According to r²SCAN, the (10-11) surface plane of Hf (space group P6_3/mmc, hexagonal) (surface relaxed with 1×1 periodicity, 17.0 Å slab terminated at a 2.02 Å interplanar gap, Hf lying 2.31 Å inward of the highest surface atom) (remark: r2SCAN probably overstates the clean faces' magnetism) has an atomic displacement along the outward surface normal from the bulk-truncated position of 0.02 Å, a lateral displacement relative to the bulk-terminated position of 0.03 Å, a net Bader charge of 0.27 e, a nearest-neighbour Hf-Hf distance of 3.087 Å and a site-resolved magnetic moment of 0.01 μB.
At the r²SCAN level, the (001) surface plane of PtSi (space group Pnma, orthorhombic) (MnP-type structure (b < a < c), 17.9 Å slab relaxed in a 1×1 cell, cleaved between atomic planes 0.98 Å apart, Si-terminated on both sides, outermost Si atom) (remark: in r2SCAN the structure is unstable, or nearly so, even before it's strained) shows an atomic displacement along the outward surface normal from the bulk-truncated position of 0.03 Å, a lateral displacement relative to the bulk-terminated position of 0.07 Å, a net Bader charge of 0.78 e and a nearest Si–Pt separation of 2.435 Å.
At the r²SCAN level, the (001) surface plane of TiSi (space group Pnma, orthorhombic) (FeB-type (b shortest, a longest axis), 20.0 Å slab, 1 × 1 relaxation cell, cut through a 1.28 Å gap between atomic planes, Ti outermost on each side, the Ti atom 1.19 Å deeper than the outermost atom) shows an atomic displacement along the outward surface normal from the bulk-truncated position of -0.04 Å, a lateral displacement relative to the bulk-terminated position of 0.02 Å, a net Bader charge of 1.23 e and a nearest Ti–Si separation of 2.54 Å.
According to r²SCAN, the (001) surface of Pt2Si (space group I4/mmm) (17.9 Å slab, relaxed in the 1×1 cell, cut between atomic planes 1.49 Å apart, with Si outermost on one side and Pt on the other, on the side cut with Pt outermost, for the Si atom 1.35 Å below the outermost atom) has an atomic displacement along the outward surface normal from the bulk-truncated position of 0.04 Å, a lateral displacement relative to the bulk-terminated position of 0.00 Å, a net Bader charge of 1.77 e and a nearest Si–Pt separation of 2.389 Å.
According to r²SCAN, the (111) surface of PbS (space group Fm-3m) (17.3 Å slab, relaxed in the 1×1 cell, cut between atomic planes 1.73 Å apart, with Pb outermost on one side and S on the other, on the side cut with Pb outermost, for the S atom 1.34 Å below the outermost atom) (remark: may depend on the slab's thickness) has an atomic displacement along the outward surface normal from the bulk-truncated position of 0.68 Å, a lateral displacement relative to the bulk-terminated position of 0.00 Å, a net Bader charge of -0.98 e, a nearest S–Pb separation of 2.785 Å and a site-resolved magnetic moment of 0.00 μB.
At the r²SCAN level, the (101) surface plane of SnO2 (space group P4_2/mnm, tetragonal) (rutile phase, relaxed 1×1 slab, thickness 15.9 Å, interlayer spacing at the cut 1.03 Å, O termination on both faces, Sn at a depth of 0.87 Å from the outermost atom) shows an atomic displacement along the outward surface normal from the bulk-truncated position of -0.04 Å, a lateral displacement relative to the bulk-terminated position of 0.19 Å, a net Bader charge of 2.47 e and a nearest Sn–O separation of 1.973 Å.
At the r²SCAN level, the (11-20) surface of Y (space group P63/mmc) (16.6 Å slab, relaxed in the 1×1 cell, cut between atomic planes 1.84 Å apart, for the Y atom 1.80 Å below the outermost atom) (remark: a lower, probably false magnetic state was set aside) shows an atomic displacement along the outward surface normal from the bulk-truncated position of -0.05 Å, a lateral displacement relative to the bulk-terminated position of 0.06 Å and a nearest-neighbour Y-Y distance of 3.489 Å.
According to r²SCAN, the (10-10) surface plane of Pd2Si (space group P-62m, hexagonal) (Fe2P-type structure, 16.8 Å slab, relaxed in the 1×1 cell, cut between atomic planes 1.49 Å apart, with Pd and Si outermost on one side and Pd on the other, on the side cut with Pd and Si outermost, for the Si atom 0.12 Å below the outermost atom) (remark: may depend on the slab's thickness; the slab may have begun to change phase, so it may depend on the thickness) has an atomic displacement along the outward surface normal from the bulk-truncated position of -0.08 Å, a lateral displacement relative to the bulk-terminated position of 0.14 Å, a net Bader charge of 0.83 e and a nearest Si–Pd separation of 2.38 Å.